DFT results

PBEsol ΔSCF on r2SCAN+rVV10 geometries gives a surface Al atom (bonded to F and 3 O, and to C of the adsorbate; 1.4 Å below the adsorbate-free surface's top heavy atom) beside intact adsorbed AlMe3 on a-Al2O3 with F coverage of 7.2 nm⁻² (coverage 0.90 per nm²) (remark: its lab check passed, but had no case like this; one small patch, and a learned potential made the glass; the surface is metastable, as it has a lower form; partly dissociated, with a bond stretched by over 18%; at best metastable, as a reacted form is lower; a bond of the surface opens) an Al 2p3/2 core-level shift with respect to the substrate line of -0.09 eV.